HgZn2Te3 (space group Cc) by HSE06 => theoretical energy gap 1.44 eV